crystal & space group & method & remark & result \\
\hline
In3GaO6 & R3 & PBEsol & - & lattice parameter a 5.392 Å; cell length c 14.23 Å; ρ_calc 7.092 g/cm³; average nearest-neighbor distance 2.050 Å; average nearest-neighbor distance around In (CN = 6) 2.193 Å \\
Cu3ZrZn2 & P-3m1, trigonal & PBEsol & - & DOS within ~0.4 eV of EF 0.543 states/eV per atom \\
VFeCoSi & F-43m, cubic & PBEsol & - & DOS within ~0.2 eV of EF 0.531 states/eV per atom; average electron speed at the Fermi level 2.032 10⁵ m/s; spin polarization around the Fermi energy 82.17 %; maximum atom-resolved spin moment 0.978 Bohr magnetons \\
Ge2ScSb3Se4Te4 & C222, orthorhombic & PET-OMat-S (machine-learned potential) & doubtful: the cell and its end members may not have kept one structure & formation energy referenced to the I-4m2 phases of GeSc2Se2Te2 and GeSb2Se2Te2 15.52 meV atom⁻¹ \\